Computed values

Task: estimate the HSE06 result for an aluminum-on-nitrogen antisite (Al_N) in wurtzite AlN (charge 0, spin 1, about C3v symmetry, nucleus: Al with 3 N at 1.86 to 1.87 Å and 1 Al at 2.32 Å, 2.32 Å from the atom with the most spin, mean of 3 alike).
Answer: quadrupole coupling eQVzz/h of ²⁷Al 5.92 MHz, field-gradient asymmetry η 0.45, net spin on the atom (in its Voronoi cell) 0.221 electrons, net s spin on the atom (in its PAW sphere) 0.026 electrons, net p spin on the atom (in its PAW sphere) 0.065 electrons and net d spin on the atom (in its PAW sphere) 0.019 electrons

Q: What does HSE06 give for oxygen-site nitrogen (N_O) in theta-Al2O3 (charge +2, spin 1/2, on the O site with 3 Al at a mean 1.83 Å, about C1 symmetry, nucleus: Al with 4 O at 1.72 to 1.85 Å, 2.7 Å from the atom with the most spin)?
A: The quadrupole coupling eQVzz/h of ²⁷Al is 13.6 MHz, the field-gradient asymmetry η is 0.31, the net spin on the atom (in its Voronoi cell) is 0.001 electrons, the net p spin on the atom (in its PAW sphere) is -0.001 electrons and the net d spin on the atom (in its PAW sphere) is 0.001 electrons.